Computed values

Calculations on a surface Mo atom (bonded to O and 10 Mo, and to S of the adsorbate; 1.1 Å below the adsorbate-free surface's top heavy atom) beside reacted BuSH (split into C4H9S (on Mo) and H (on Mo)) on half-monolayer (2×1) phase of O in triply coordinated sites on Mo(110) (adsorbate coverage of 0.89 per nm²) with PBEsol ΔSCF on r2SCAN+rVV10 geometries (remark: its lab check passed, but had no case like this; other products may be lower) yield a Mo 3d5/2 core-level binding energy relative to E_F (calibrated against one experimental peak) of 228.07 eV and a Mo 3d5/2 core-level shift with respect to the substrate line of 0.17 eV.